With rev-vdW-DF2, we obtain for the band of the Si-O stretch of O bonded to Hf and Si (mixed with the Hf-O stretch of O bonded to Hf and Si; one mode per cell) at the reacting site after the step O-HfCl3* + H2S → O-HfCl2(SH)* + HCl (earlier: HfCl4 binds at O-H and loses Cl as HCl) on (101) surface of α-cristobalite SiO2 with 4.9 Q³ silanols/nm² (A_cell = 1.6 nm²) (remark: not checked against measurements; the product may have lower forms) a per-cell infrared absorption intensity for light polarized normal to the surface of 300 km/mol.